- Ag2S [Cmcm]: DFT-HSE06 theoretical band gap 1.7 eV [observed: Ag2S (P21/c): band gap = 1.14 eV]